{"formula": "rock-salt magnesium selenide", "sg": "Fm-3m", "case": "conduction-band electrons", "xc": "HSE06+SOC", "Seebeck coefficient S at room temperature and doping concentration 1e+18 cm⁻³ [uV/K]": -431, "Seebeck coefficient S at room temperature and doping concentration 1e+19 cm⁻³ [uV/K]": -238, "Seebeck coefficient S at room temperature and doping concentration 1e+20 cm⁻³ [uV/K]": -83}
{"formula": "monoclinic MgCrO4 (magnesium chromate)", "sg": "C2/m", "xc": "r2SCAN meta-GGA", "1D u_rms(Mg) at 298 K [Å]": 0.082, "1D u_rms(Cr) at 298 K [Å]": 0.076, "1D u_rms(O) at 298 K [Å]": 0.124}
{"formula": "PuO2", "sg": "Fm-3m", "xc": "r2SCAN and HSE06", "wavenumber ν̃ of the most intense IR line [cm⁻¹]": 312, "integrated intensity of the strongest infrared absorption band [km/mol]": 2865, "total infrared absorption intensity [km/mol]": 2865, "highest polar LO phonon frequency [cm⁻¹]": 570, "experimental value": "zone-centre LO phonon = 578 cm⁻¹ (1LO Raman band, Raman spectroscopy)"}
{"formula": "monoclinic SrMo2O4(AsO4)2", "sg": "P2_1/c", "xc": "HSE06 hybrid DFT", "high-frequency dielectric constant": 3.32, "refractive index": 1.82, "Δn": 0.160, "reflectance R (hν < E_g)": 0.085, "electronic part of the polarisability (α_el) [Å³ per formula unit]": 24.8}
{"formula": "SrZr(BO3)2", "sg": "R-3", "case": "holes", "xc": "HSE06+SOC", "(S²σ/τ)_max at room temperature [×10¹⁰ W/(m K² s)]": 19, "(S²σ/τ)_max at T = 600 K [×10¹⁰ W/(m K² s)]": 25, "(S²σ/τ)_max at T = 900 K [×10¹⁰ W/(m K² s)]": 24}
{"formula": "rhombohedral PdRhO2", "sg": "R-3m", "xc": "r2SCAN meta-GGA", "intraband plasma frequency Ω_p [eV]": 3.4, "v_F,rms [×10⁶ m/s]": 0.60, "spin-summed Fermi-level DOS [per eV per atom]": 0.14, "λ": 0.12, "electron–phonon transport coupling constant λ_tr": 0.14, "λ_tr-weighted median phonon energy [meV]": 12}
{"formula": "monoclinic MgPSe2S", "sg": "C2/m", "xc": "r2SCAN+rVV10", "highest phonon frequency ω_max [cm⁻¹]": 570, "highest zone-center longitudinal optical phonon frequency [cm⁻¹]": 564, "mean phonon frequency [cm⁻¹]": 230, "T_D derived from the average phonon frequency [K]": 441, "maximum phonon gap [cm⁻¹]": 72, "zero-point vibrational energy (ZPVE) [meV/atom]": 42.8}
{"formula": "wurtzite AlAs", "sg": "P63mc", "xc": "r2SCAN meta-GGA", "remark": "signs depend on the cell's orientation", "piezoelectric charge coefficient d15 [pC/N]": -0.4, "piezoelectric charge coefficient d31 [pC/N]": -0.1, "piezoelectric charge coefficient d33 [pC/N]": 0.0}
{"formula": "hexagonal Li3As (lithium arsenide)", "sg": "P6_3/mmc", "xc": "HSE06+SOC", "number density of carriers of each sign without doping at 600 K [cm^-3]": 9.9e+14, "number density of carriers of each sign without doping at 900 K [cm^-3]": 6.6e+16}
{"formula": "orthorhombic Ca3Zr2O7", "sg": "Cmcm", "case": "p-type carriers", "xc": "r2SCAN+SOC", "Seebeck coefficient S at T = 900 K and doping concentration 1e+18 cm⁻³ [uV/K]": 833, "Seebeck coefficient S at T = 900 K and doping concentration 1e+19 cm⁻³ [uV/K]": 635, "Seebeck coefficient S at T = 900 K and doping concentration 1e+20 cm⁻³ [uV/K]": 437, "Seebeck coefficient S at T = 900 K and doping concentration 1e+21 cm⁻³ [uV/K]": 242}
{"formula": "monoclinic PdGeO4", "sg": "C2/m", "case": "at 300 K", "xc": "r2SCAN+rVV10", "upper cut-off frequency enclosing 50% of the integrated spectral thermal conductivity κ(ω) for 100 nm grains [cm⁻¹]": 132, "upper cut-off frequency enclosing 90% of the integrated spectral thermal conductivity κ(ω) for 100 nm grains [cm⁻¹]": 280}
{"formula": "orthorhombic BaCaV2O7", "sg": "Pnma", "xc": "r2SCAN meta-GGA", "1D u_rms(Ba) at 298 K [Å]": 0.117, "1D u_rms(Ca) at 298 K [Å]": 0.110, "1D u_rms(V) at 298 K [Å]": 0.099, "1D u_rms(O) at 298 K [Å]": 0.134}